- gaseous PtF4: ωB97M(2)//PBE0-D3(BJ) (remark: spin-orbit coupling is treated only roughly) energy of the broken-symmetry singlet relative to the triplet 22.5 kJ/mol
- gaseous PtBr4: ωB97M(2)//PBE0-D3(BJ) (remark: a ground state's spin is unsure) energy of the broken-symmetry singlet relative to the triplet 7.3 kJ/mol
- gaseous Ni(mmp)2, mmp: 1-methoxy-2-methyl-2-propoxo: ωB97M-V//PBE0-D3(BJ) energy of the broken-symmetry singlet relative to the triplet 25.0 kJ/mol